Relaxed structures from a DFT study of the reaction O-Co(iPr-amd)* + H2O + H2O → O-Co(OH)* + HiPr-amd + H2O (co-reactant's ligand exchange; following O-H* + Co(iPr-amd)2 → O-Co(iPr-amd)* + HiPr-amd; the grafted Co is bonded to one O and one OH of the surface; iPr-amd = N,N'-diisopropylacetamidinato) on α-cristobalite SiO2(101) with 4.9 single silanols per nm²

They can include metastable forms and reference structures, such as a clean host or a free molecule. Learned potentials proposed many of the starting structures, and made any amorphous part.

A slab (C8CoH36N2O66Si32, net moment 1 μB), relaxed in r2SCAN+rVV10 with the first 40 atoms held:
145
Lattice="12.8567 0 0 -2.0524 12.6918 0 0 0 27.5" pbc="T T F"
H 7.08 2.814 6
H 3.353 5.987 6
H -0.375 9.16 6
H 8.755 12.333 6
H 1.73 0.184 6.474
H 10.859 3.357 6.474
H 7.132 6.53 6.474
H 3.405 9.703 6.474
O 5.86 1.102 7.332
O 2.133 4.275 7.332
O 11.262 7.448 7.332
O 7.535 10.621 7.332
Si 6.589 2.542 7.355
Si 2.862 5.715 7.355
Si -0.866 8.888 7.355
Si 8.264 12.061 7.355
Si 2.254 0.294 7.843
O 9.266 0.518 7.774
Si 11.383 3.467 7.843
O 5.539 3.691 7.774
Si 7.656 6.64 7.843
O 1.812 6.864 7.774
Si 3.929 9.813 7.843
O 10.942 10.037 7.774
O 0 2.816 7.898
O 9.129 5.989 7.898
O 5.402 9.162 7.898
O 1.675 12.335 7.898
Si 5.232 0.017 8.345
O 2.383 1.84 8.29
Si 1.505 3.19 8.345
O 11.512 5.013 8.29
Si 10.634 6.363 8.345
O 7.785 8.186 8.29
Si 6.907 9.536 8.345
O 4.058 11.358 8.29
O 7.806 2.577 8.414
O 4.078 5.75 8.414
O 0.351 8.923 8.414
O 9.48 12.096 8.414
Si 9.109 1.722 8.844
O 10.406 2.68 8.864
Si 5.375 4.887 8.853
O 6.675 5.848 8.864
Si 1.65 8.061 8.851
O 2.953 9.019 8.864
Si 10.786 11.238 8.863
O -0.776 12.201 8.859
O 5.215 0.674 9.83
O 1.509 3.897 9.781
O 10.652 7.011 9.822
O 6.887 10.175 9.832
O 8.941 1.129 10.337
O 5.196 4.263 10.337
O 1.463 7.446 10.332
O 10.65 10.683 10.377
O 0.101 2.213 11.199
Si 0.835 3.658 11.215
O 9.118 5.434 11.249
Si 4.529 0.452 11.276
Si 9.961 6.818 11.26
O 5.451 8.56 11.328
Si 6.251 9.967 11.298
O 1.714 11.726 11.264
O -0.225 4.832 11.541
O 8.99 8.067 11.574
O 3.533 1.658 11.682
O 5.241 11.177 11.67
Si 9.428 1.412 11.854
Si 5.655 4.497 11.873
Si 1.916 7.687 11.868
Si -1.736 10.925 11.92
O 3.387 7.069 12.15
O 10.89 0.813 12.153
O 9.541 2.991 12.157
O 7.13 3.906 12.166
O 5.788 6.08 12.155
O 2.043 9.25 12.191
O -0.283 10.323 12.25
O 2.03 3.765 12.286
O -1.652 12.502 12.261
O 5.718 0.468 12.403
Si 12.444 1.197 12.365
Si 8.673 4.335 12.358
O 11.108 6.807 12.403
Si 4.938 7.426 12.366
O 7.431 10.015 12.398
Si 1.298 10.675 12.457
Si -0.425 5.927 12.721
Si 8.764 9.168 12.743
O 8.345 0.679 12.809
Si 3.264 2.837 12.779
O 0.854 6.912 12.819
Si 5.044 12.354 12.758
O 4.601 3.76 12.855
O 10.031 10.16 12.852
O -0.168 1.94 13.795
O 8.941 4.944 13.846
O 5.173 7.944 13.9
O 1.774 11.22 13.868
H 0.773 2.004 14.056
H 9.87 4.952 14.123
O -0.773 5.163 14.119
O 8.395 8.429 14.149
O 2.675 2.299 14.179
H -0.429 4.267 14.229
H 6.092 8.062 14.181
O 4.746 11.842 14.268
H 6.971 2.484 14.363
H 8.903 7.652 14.4
Co 4.828 0.037 14.528
H 4.445 10.906 14.555
H 2.807 10.031 14.713
H 3.081 1.627 14.805
H 3.999 8.966 14.761
O 3.645 9.778 15.169
H -0.438 11.832 15.166
H 5.452 4.204 15.346
C 6.702 2.438 15.422
N 5.533 1.566 15.456
H 7.179 4.529 15.561
H 8.216 0.92 15.742
C 6.361 3.867 15.847
H 0.97 0.644 15.852
N 3.687 0.571 15.984
H 8.754 2.564 16.072
C -0.623 12.377 16.095
C 7.91 1.877 16.169
C 4.712 1.333 16.455
H 1.373 10.553 16.496
H -1.334 11.807 16.695
H 5.058 12.073 16.692
H 6.216 3.959 16.924
H 4.242 10.814 16.87
C 0.685 12.562 16.851
H 7.706 1.738 17.232
C 1.227 11.224 17.343
O 4.603 11.56 17.366
H 2.548 0.512 17.721
C 4.823 1.753 17.881
H 2.181 11.343 17.856
H 0.515 10.761 18.028
H 5.729 2.318 18.066
H 3.959 2.357 18.168
H 4.839 0.862 18.511

A slab (C8CoH36N2O66Si32, net moment 1 μB), relaxed in r2SCAN+rVV10 with the first 40 atoms held:
145
Lattice="12.8567 0 0 -2.0524 12.6918 0 0 0 27.5" pbc="T T F"
H 7.08 2.814 6
H 3.353 5.987 6
H -0.375 9.16 6
H 8.755 12.333 6
H 1.73 0.184 6.474
H 10.859 3.357 6.474
H 7.132 6.53 6.474
H 3.405 9.703 6.474
O 5.86 1.102 7.332
O 2.133 4.275 7.332
O 11.262 7.448 7.332
O 7.535 10.621 7.332
Si 6.589 2.542 7.355
Si 2.862 5.715 7.355
Si -0.866 8.888 7.355
Si 8.264 12.061 7.355
Si 2.254 0.294 7.843
O 9.266 0.518 7.774
Si 11.383 3.467 7.843
O 5.539 3.691 7.774
Si 7.656 6.64 7.843
O 1.812 6.864 7.774
Si 3.929 9.813 7.843
O 10.942 10.037 7.774
O 0 2.816 7.898
O 9.129 5.989 7.898
O 5.402 9.162 7.898
O 1.675 12.335 7.898
Si 5.232 0.017 8.345
O 2.383 1.84 8.29
Si 1.505 3.19 8.345
O 11.512 5.013 8.29
Si 10.634 6.363 8.345
O 7.785 8.186 8.29
Si 6.907 9.536 8.345
O 4.058 11.358 8.29
O 7.806 2.577 8.414
O 4.078 5.75 8.414
O 0.351 8.923 8.414
O 9.48 12.096 8.414
Si 9.104 1.719 8.853
O 10.407 2.675 8.864
Si 5.377 4.889 8.855
O 6.678 5.848 8.865
Si 1.649 8.069 8.856
O 2.96 9.013 8.864
Si 10.781 11.239 8.855
O -0.776 12.196 8.863
O 5.275 0.69 9.798
O 1.532 3.82 9.831
O 10.647 7 9.827
O 6.909 10.158 9.836
O 8.918 1.147 10.355
O 5.186 4.308 10.351
O 1.438 7.534 10.368
O 10.586 10.675 10.356
O 1.8 11.639 11.139
Si 4.568 0.394 11.212
O 0.035 2.181 11.24
O 9.168 5.356 11.246
Si 0.861 3.575 11.273
Si 9.974 6.762 11.269
O 5.502 8.512 11.331
Si 6.268 9.94 11.297
O 3.516 1.583 11.513
O -0.13 4.806 11.604
O 8.971 7.98 11.616
O 5.247 11.147 11.632
Si 9.386 1.366 11.89
Si 5.631 4.489 11.898
Si 1.903 7.744 11.905
Si -1.759 10.885 11.882
O 3.371 7.106 12.127
O -0.284 10.299 12.1
O 10.85 0.751 12.16
O 7.117 3.914 12.16
O 5.743 0.492 12.323
O 9.501 2.934 12.26
O 5.72 6.054 12.292
O -1.675 12.454 12.267
Si 12.398 1.133 12.382
O 2.007 3.543 12.417
Si 8.661 4.307 12.381
O 11.133 6.762 12.397
Si 4.917 7.445 12.405
O 2.029 9.284 12.361
O 7.449 9.987 12.405
Si 1.262 10.734 12.405
Si 3.327 2.647 12.721
Si 4.983 12.317 12.721
O 8.331 0.586 12.844
O 4.59 3.66 12.821
Si -0.39 5.918 12.752
Si 8.769 9.115 12.757
O 10.049 10.097 12.84
O 0.859 6.94 12.856
O 1.524 11.54 13.738
O -0.228 1.818 13.848
O 8.898 4.986 13.848
O 5.055 8.062 13.91
H 3.228 0.858 14.043
O 3.054 1.819 14.094
H 0.67 1.733 14.197
H 9.814 4.969 14.16
O -0.733 5.178 14.165
O 8.44 8.411 14.191
O 4.577 11.668 14.161
H -0.383 4.288 14.287
H 8.738 7.503 14.31
H 5.931 8.267 14.261
H 2.267 9.114 14.679
H 5.198 11.126 14.72
H 3.777 8.976 14.866
H -0.52 12.29 15.081
Co 2.802 11.565 15.205
O 2.985 9.386 15.263
H 0.021 9.872 15.269
H 5.641 1.622 15.52
O 5.643 10.211 16.027
C -0.703 12.346 16.156
H 7.486 0.2 16.331
C -0.138 9.907 16.35
H -1.761 12.145 16.336
H 1.58 0.665 16.5
C 6.035 1.736 16.534
H 6.766 2.547 16.522
H -1.181 9.65 16.545
H 6.476 10.402 16.465
H 4.929 10.631 16.576
N 1.568 11.615 16.651
H 0.505 9.165 16.823
C 0.167 11.311 16.865
N 3.691 11.986 16.896
C 6.668 0.434 17.021
H 5.205 2.038 17.179
C 2.466 11.999 17.514
H -0.048 11.345 17.94
C 7.296 0.589 18.407
H 8.143 1.275 18.351
H 5.605 12.321 18.782
C 2.219 12.379 18.94
H 4.306 0.773 19.057
H 6.595 0.997 19.135
H 1.242 12.04 19.278
H 2.986 11.953 19.584

A slab (C8CoH36N2O66Si32, net moment 1 μB), relaxed in r2SCAN+rVV10 with the first 40 atoms held:
145
Lattice="12.8567 0 0 -2.0524 12.6918 0 0 0 27.5" pbc="T T F"
H 7.08 2.814 6
H 3.353 5.987 6
H -0.375 9.16 6
H 8.755 12.333 6
H 1.73 0.184 6.474
H 10.859 3.357 6.474
H 7.132 6.53 6.474
H 3.405 9.703 6.474
O 5.86 1.102 7.332
O 2.133 4.275 7.332
O 11.262 7.448 7.332
O 7.535 10.621 7.332
Si 6.589 2.542 7.355
Si 2.862 5.715 7.355
Si -0.866 8.888 7.355
Si 8.264 12.061 7.355
Si 2.254 0.294 7.843
O 9.266 0.518 7.774
Si 11.383 3.467 7.843
O 5.539 3.691 7.774
Si 7.656 6.64 7.843
O 1.812 6.864 7.774
Si 3.929 9.813 7.843
O 10.942 10.037 7.774
O 0 2.816 7.898
O 9.129 5.989 7.898
O 5.402 9.162 7.898
O 1.675 12.335 7.898
Si 5.232 0.017 8.345
O 2.383 1.84 8.29
Si 1.505 3.19 8.345
O 11.512 5.013 8.29
Si 10.634 6.363 8.345
O 7.785 8.186 8.29
Si 6.907 9.536 8.345
O 4.058 11.358 8.29
O 7.806 2.577 8.414
O 4.078 5.75 8.414
O 0.351 8.923 8.414
O 9.48 12.096 8.414
Si 9.112 1.723 8.84
Si 5.375 4.891 8.848
O 10.407 2.683 8.863
O 6.678 5.846 8.865
Si 1.648 8.063 8.852
O 2.952 9.019 8.864
Si 10.78 11.237 8.857
O -0.776 12.196 8.861
O 1.509 3.87 9.796
O 10.637 7.014 9.823
O 6.918 10.144 9.834
O 5.265 0.632 9.865
O 8.959 1.132 10.331
O 5.177 4.27 10.327
O 1.443 7.463 10.335
O 10.592 10.68 10.36
O 0.083 2.188 11.218
Si 0.838 3.621 11.23
O 1.713 11.661 11.196
Si 4.559 0.364 11.294
O 9.139 5.44 11.279
Si 9.974 6.829 11.282
Si 6.278 9.944 11.296
O 5.447 8.563 11.371
O -0.198 4.805 11.577
O 9 8.066 11.625
O 5.291 11.206 11.569
O 3.602 1.593 11.725
Si 9.437 1.429 11.845
Si 5.675 4.51 11.848
Si 1.934 7.669 11.864
Si -1.757 10.896 11.888
O 7.138 3.87 12.089
O 3.401 7.031 12.082
O -0.308 10.241 12.114
O 10.88 0.789 12.173
O 9.569 3.002 12.152
O 5.816 6.08 12.158
O 2.06 9.231 12.232
O -1.635 12.471 12.241
O 2.039 3.677 12.302
Si 12.442 1.154 12.373
Si 8.665 4.328 12.355
O 11.146 6.8 12.395
Si 4.939 7.413 12.406
O 7.449 10.014 12.398
Si 1.244 10.629 12.386
O 5.67 0.251 12.536
Si -0.401 5.919 12.741
Si 5.124 12.285 12.745
O 8.301 0.74 12.777
Si 3.316 2.813 12.767
O 4.629 3.757 12.832
O 0.885 6.896 12.828
Si 8.777 9.174 12.796
O 10.044 10.17 12.871
O -0.168 1.858 13.823
O 1.554 11.273 13.805
O 8.801 4.888 13.87
O 5.213 7.847 13.936
H 0.756 1.883 14.121
O 5.12 11.477 14.146
O 2.803 2.298 14.223
H 6.753 2.419 14.191
H -0.454 4.26 14.243
O -0.724 5.181 14.155
H 9.674 5.176 14.163
O 8.582 8.503 14.255
H 7.719 8.105 14.416
H 4.522 8.336 14.431
Co 2.63 12.658 14.4
H 3.337 1.647 14.711
H 4.047 10.212 14.657
H 2.637 9.743 14.953
H 5.267 11.824 15.049
O 3.557 9.559 15.197
C 6.607 2.327 15.27
H -0.54 12.241 15.338
N 5.605 1.27 15.411
H 5.105 3.889 15.417
H 6.775 4.468 15.382
H 8.36 1.042 15.455
H 8.676 2.763 15.664
C 6.117 3.688 15.768
C 7.963 1.964 15.879
H 0.828 10.231 16.089
N 3.997 0.063 16.161
H 1.459 0.994 16.369
C -0.474 12.601 16.367
C 4.9 0.961 16.513
H 4.391 10.689 16.606
O 5.02 11.394 16.843
H 6.13 3.754 16.857
H -1.295 12.164 16.938
H 7.903 1.84 16.961
C 0.874 12.198 16.963
C 0.985 10.681 17.07
H 5.786 10.93 17.195
H 1.964 10.38 17.446
H 0.22 10.294 17.746
C 5.078 1.503 17.893
H 6.085 1.882 18.032
H 0.952 12.627 17.97
H 4.375 2.32 18.077
H 4.894 0.721 18.629

A slab (C8CoH36N2O66Si32, net moment 3 μB), relaxed in r2SCAN+rVV10 with the first 40 atoms held:
145
Lattice="12.8567 0 0 -2.0524 12.6918 0 0 0 27.5" pbc="T T F"
H 7.08 2.814 6
H 3.353 5.987 6
H -0.375 9.16 6
H 8.755 12.333 6
H 1.73 0.184 6.474
H 10.859 3.357 6.474
H 7.132 6.53 6.474
H 3.405 9.703 6.474
O 5.86 1.102 7.332
O 2.133 4.275 7.332
O 11.262 7.448 7.332
O 7.535 10.621 7.332
Si 6.589 2.542 7.355
Si 2.862 5.715 7.355
Si -0.866 8.888 7.355
Si 8.264 12.061 7.355
Si 2.254 0.294 7.843
O 9.266 0.518 7.774
Si 11.383 3.467 7.843
O 5.539 3.691 7.774
Si 7.656 6.64 7.843
O 1.812 6.864 7.774
Si 3.929 9.813 7.843
O 10.942 10.037 7.774
O 0 2.816 7.898
O 9.129 5.989 7.898
O 5.402 9.162 7.898
O 1.675 12.335 7.898
Si 5.232 0.017 8.345
O 2.383 1.84 8.29
Si 1.505 3.19 8.345
O 11.512 5.013 8.29
Si 10.634 6.363 8.345
O 7.785 8.186 8.29
Si 6.907 9.536 8.345
O 4.058 11.358 8.29
O 7.806 2.577 8.414
O 4.078 5.75 8.414
O 0.351 8.923 8.414
O 9.48 12.096 8.414
Si 5.379 4.894 8.849
Si 1.645 8.065 8.849
Si 9.108 1.72 8.853
O 10.406 2.679 8.863
O 6.678 5.853 8.865
O 2.957 9.01 8.865
Si 10.781 11.237 8.852
O -0.776 12.195 8.863
O 5.242 0.662 9.825
O 1.543 3.837 9.819
O 10.65 7.008 9.825
O 6.915 10.142 9.84
O 1.403 7.481 10.333
O 10.586 10.653 10.343
O 8.949 1.151 10.359
O 5.21 4.321 10.35
O 0.102 2.149 11.218
O 9.198 5.351 11.244
Si 4.595 0.396 11.283
Si 0.881 3.567 11.259
Si 10.004 6.756 11.274
Si 6.296 9.954 11.313
O 1.826 11.644 11.258
O 5.48 8.558 11.39
O 3.571 1.591 11.649
O -0.153 4.764 11.593
O 5.307 11.182 11.638
O 8.989 7.955 11.652
Si 9.453 1.374 11.884
Si 5.676 4.51 11.886
Si 1.926 7.667 11.851
Si -1.71 10.852 11.854
O 3.396 6.997 11.98
O -0.252 10.212 12.03
O 10.916 0.753 12.147
O 7.153 3.909 12.148
O -1.608 12.419 12.226
O 9.559 2.943 12.254
O 5.785 6.075 12.297
O 2.095 9.207 12.275
O 5.795 0.47 12.378
Si 12.477 1.102 12.364
O 2.028 3.581 12.393
Si 8.698 4.301 12.376
O 11.169 6.752 12.395
Si 4.898 7.42 12.373
O 7.498 9.995 12.395
Si 1.279 10.627 12.427
Si -0.368 5.882 12.743
Si 3.348 2.726 12.792
O 4.627 3.729 12.824
O 0.909 6.87 12.834
Si 8.814 9.125 12.755
O 10.097 10.092 12.832
Si 5.066 12.329 12.753
O 8.4 0.617 12.852
O -0.127 1.773 13.83
O 8.91 4.976 13.85
O 4.991 8.036 13.894
O 1.48 11.243 13.857
H 0.78 1.704 14.166
O 3.028 2.111 14.243
H 9.825 4.972 14.168
O -0.719 5.153 14.16
O 8.509 8.48 14.228
O 4.751 11.66 14.208
H -0.344 4.276 14.301
H 8.668 7.536 14.335
H 6.248 2.193 14.365
H 5.082 7.392 14.601
H 5.422 11.071 14.649
H 3.763 1.677 14.773
H 2.272 9.55 14.845
H 3.776 9.277 14.876
H 6.992 9.467 14.986
Co 2.801 11.853 15.132
H 6.406 4.324 15.323
O 3.057 9.661 15.405
C 6.144 2.193 15.455
H 4.719 3.838 15.549
O 6.457 10.108 15.486
H 7.822 0.841 15.701
N 5.129 1.161 15.708
H 8.264 2.553 15.683
C 5.747 3.623 15.843
C 7.516 1.835 16.028
H 7.093 10.597 16.015
C 4.674 0.821 16.933
H 5.853 3.806 16.913
H 0.701 10.018 16.879
H -0.416 11.384 16.897
N 2.065 12.317 16.926
H 7.516 1.853 17.121
C 0.277 10.805 17.507
H 4.095 2.567 18.013
C 1.392 11.692 18.048
C 4.745 1.701 18.147
H 2.857 10.128 18.237
H 5.756 2.077 18.293
H -0.274 10.335 18.323
H 0.936 12.459 18.687
C 2.386 10.878 18.875
H 4.44 1.17 19.046
H 3.172 11.516 19.286
H 1.885 10.371 19.701

A slab (C8CoH32N2O64Si32, net moment 1 μB), relaxed in r2SCAN+rVV10 with the first 40 atoms held:
139
Lattice="12.8567 0 0 -2.0524 12.6918 0 0 0 27.5" pbc="T T F"
H 7.08 2.814 6
H 3.353 5.987 6
H -0.375 9.16 6
H 8.755 12.333 6
H 1.73 0.184 6.474
H 10.859 3.357 6.474
H 7.132 6.53 6.474
H 3.405 9.703 6.474
O 5.86 1.102 7.332
O 2.133 4.275 7.332
O 11.262 7.448 7.332
O 7.535 10.621 7.332
Si 6.589 2.542 7.355
Si 2.862 5.715 7.355
Si -0.866 8.888 7.355
Si 8.264 12.061 7.355
Si 2.254 0.294 7.843
O 9.266 0.518 7.774
Si 11.383 3.467 7.843
O 5.539 3.691 7.774
Si 7.656 6.64 7.843
O 1.812 6.864 7.774
Si 3.929 9.813 7.843
O 10.942 10.037 7.774
O 0 2.816 7.898
O 9.129 5.989 7.898
O 5.402 9.162 7.898
O 1.675 12.335 7.898
Si 5.232 0.017 8.345
O 2.383 1.84 8.29
Si 1.505 3.19 8.345
O 11.512 5.013 8.29
Si 10.634 6.363 8.345
O 7.785 8.186 8.29
Si 6.907 9.536 8.345
O 4.058 11.358 8.29
O 7.806 2.577 8.414
O 4.078 5.75 8.414
O 0.351 8.923 8.414
O 9.48 12.096 8.414
Si 9.109 1.721 8.846
O 10.407 2.679 8.866
Si 5.376 4.892 8.86
O 6.681 5.845 8.864
Si 1.648 8.063 8.854
O 2.955 9.016 8.863
Si 10.78 11.237 8.857
O -0.778 12.197 8.861
O 5.235 0.664 9.84
O 1.507 3.858 9.803
O 10.654 7.005 9.823
O 6.941 10.164 9.828
O 8.932 1.136 10.342
O 1.443 7.469 10.34
O 5.191 4.336 10.372
O 10.588 10.666 10.355
O 1.693 11.656 11.149
O 0.081 2.169 11.229
Si 0.841 3.602 11.24
O 9.177 5.35 11.226
O 5.494 8.462 11.225
Si 4.519 0.37 11.261
Si 9.972 6.765 11.258
Si 6.269 9.881 11.258
O -0.2 4.79 11.579
O 8.959 7.975 11.593
O 5.226 11.078 11.579
O 3.551 1.579 11.717
Si 9.4 1.359 11.874
Si 5.637 4.524 11.921
Si 1.906 7.704 11.876
Si 11.078 10.869 11.892
O 3.379 7.083 12.117
O -0.324 10.242 12.138
O 10.867 0.771 12.168
O 7.122 3.939 12.177
O 2.034 9.26 12.231
O 9.483 2.923 12.254
O 2.032 3.667 12.32
O 5.738 6.081 12.34
O -1.679 12.439 12.262
O 5.691 0.302 12.426
Si 12.427 1.137 12.382
Si 8.675 4.314 12.371
O 11.12 6.774 12.398
Si 4.915 7.468 12.38
O 7.408 9.938 12.402
Si 1.231 10.668 12.392
Si -0.41 5.909 12.733
Si 5.046 12.207 12.707
O 8.315 0.562 12.786
Si 3.284 2.763 12.807
O 0.86 6.902 12.825
Si 8.745 9.091 12.752
O 10.003 10.096 12.834
O 4.606 3.704 12.863
O -0.181 1.843 13.83
O 8.957 4.99 13.831
O 5.1 8.221 13.819
O 1.552 11.377 13.76
H 0.751 1.879 14.111
H 9.886 4.983 14.11
O -0.765 5.168 14.144
O 2.732 2.232 14.23
H 7.029 2.36 14.243
H 6 8.219 14.173
O 8.408 8.362 14.169
H 4.67 10.584 14.214
O 4.792 11.543 14.184
H -0.393 4.29 14.285
H 8.781 7.487 14.316
Co 2.745 12.674 14.402
H 3.153 1.574 14.841
C 6.814 2.298 15.314
H 5.53 4.041 15.3
H -0.345 11.695 15.327
N 5.675 1.389 15.398
H 7.254 4.397 15.479
H 8.289 0.746 15.65
H 8.923 2.394 15.756
C 6.457 3.713 15.771
N 3.858 0.403 16.021
C 8.069 1.756 15.995
H 1.168 0.432 16.229
H 1.704 10.387 16.164
C -0.408 12.145 16.319
C 4.911 1.145 16.44
H 6.337 3.781 16.853
C 0.99 12.273 16.909
H -1.037 11.517 16.952
H 7.963 1.732 17.082
C 1.636 10.906 17.122
H 2.643 11.005 17.533
H 1.043 10.299 17.809
H 2.966 0.095 17.877
C 5.104 1.559 17.863
H 6.037 2.091 18.006
H 4.277 2.197 18.185
H 5.103 0.677 18.506

A slab (C8CoH32N2O64Si32, net moment 3 μB), relaxed in r2SCAN+rVV10 with the first 40 atoms held:
139
Lattice="12.8567 0 0 -2.0524 12.6918 0 0 0 27.5" pbc="T T F"
H 7.08 2.814 6
H 3.353 5.987 6
H -0.375 9.16 6
H 8.755 12.333 6
H 1.73 0.184 6.474
H 10.859 3.357 6.474
H 7.132 6.53 6.474
H 3.405 9.703 6.474
O 5.86 1.102 7.332
O 2.133 4.275 7.332
O 11.262 7.448 7.332
O 7.535 10.621 7.332
Si 6.589 2.542 7.355
Si 2.862 5.715 7.355
Si -0.866 8.888 7.355
Si 8.264 12.061 7.355
Si 2.254 0.294 7.843
O 9.266 0.518 7.774
Si 11.383 3.467 7.843
O 5.539 3.691 7.774
Si 7.656 6.64 7.843
O 1.812 6.864 7.774
Si 3.929 9.813 7.843
O 10.942 10.037 7.774
O 0 2.816 7.898
O 9.129 5.989 7.898
O 5.402 9.162 7.898
O 1.675 12.335 7.898
Si 5.232 0.017 8.345
O 2.383 1.84 8.29
Si 1.505 3.19 8.345
O 11.512 5.013 8.29
Si 10.634 6.363 8.345
O 7.785 8.186 8.29
Si 6.907 9.536 8.345
O 4.058 11.358 8.29
O 7.806 2.577 8.414
O 4.078 5.75 8.414
O 0.351 8.923 8.414
O 9.48 12.096 8.414
Si 9.104 1.718 8.854
O 10.407 2.674 8.866
Si 5.377 4.892 8.859
O 6.681 5.845 8.865
Si 1.65 8.068 8.859
O 2.959 9.015 8.862
Si 10.779 11.238 8.854
O -0.777 12.195 8.863
O 5.275 0.676 9.812
O 1.518 3.821 9.829
O 10.642 6.985 9.833
O 6.943 10.171 9.824
O 10.571 10.667 10.349
O 8.907 1.143 10.354
O 5.18 4.346 10.37
O 1.449 7.537 10.372
O 1.747 11.65 11.119
Si 4.559 0.379 11.224
O 0.022 2.178 11.244
O 5.505 8.459 11.217
Si 0.837 3.58 11.267
O 9.183 5.319 11.264
Si 9.967 6.74 11.273
Si 6.264 9.891 11.251
O 3.541 1.59 11.551
O -0.155 4.81 11.6
O 8.95 7.951 11.605
O 5.207 11.072 11.569
Si 9.36 1.33 11.897
Si 5.613 4.522 11.923
Si 1.899 7.766 11.916
Si 11.064 10.872 11.881
O -0.32 10.276 12.103
O 10.835 0.744 12.16
O 7.093 3.937 12.18
O 3.373 7.147 12.155
O 9.439 2.889 12.307
O 2.022 9.315 12.337
O -1.698 12.441 12.262
O 5.729 0.401 12.358
Si 12.384 1.126 12.383
O 1.991 3.565 12.399
Si 8.645 4.291 12.406
O 5.701 6.077 12.36
O 11.122 6.766 12.406
Si 4.922 7.488 12.387
O 7.41 9.944 12.391
Si 1.218 10.734 12.383
Si 3.304 2.675 12.731
Si 8.738 9.085 12.746
Si 4.981 12.213 12.686
O 8.317 0.489 12.817
O 4.565 3.689 12.836
Si -0.396 5.926 12.752
O 0.853 6.946 12.846
O 10.009 10.079 12.827
O 1.466 11.58 13.699
O -0.237 1.807 13.848
O 5.155 8.266 13.813
O 8.891 4.978 13.866
H 3.149 0.917 14.081
O 2.985 1.877 14.115
H 4.862 10.478 14.118
O 4.627 11.422 14.104
H 0.665 1.732 14.191
H 9.805 4.951 14.183
O -0.731 5.185 14.166
H 6.055 8.208 14.166
O 8.386 8.373 14.17
H -0.365 4.304 14.299
H 8.755 7.498 14.329
H 5.972 2.279 14.533
H 7.425 1.443 15.112
Co 2.754 11.834 15.087
H -0.628 11.841 15.228
C 6.671 2.193 15.364
H 7.179 3.152 15.484
H 0.454 9.583 15.616
C -0.789 11.935 16.305
N 5.234 0.55 16.414
H -1.773 11.525 16.545
H 1.262 0.305 16.563
C 5.953 1.792 16.644
C 0.291 9.703 16.69
N 1.628 11.708 16.714
H 5.243 2.591 16.903
H -0.672 9.258 16.943
C 0.317 11.182 17.049
C 4.146 0.202 17.103
H 1.078 9.162 17.218
H 7.689 0.865 17.524
H 3.035 1.936 17.632
C 6.957 1.633 17.786
H 7.488 2.57 17.968
C 3.497 1.079 18.129
H 0.145 11.277 18.132
H 2.728 0.547 18.684
H 6.472 1.328 18.715
H 4.235 1.472 18.827
